CaMnSiCO6 [R3, no. 146] by r2SCAN+rVV10 => formation energy -2.37 eV per atom
Ga3AlN3As [P3m1, no. 156] by r2SCAN-L => formation energy -0.46 eV per atom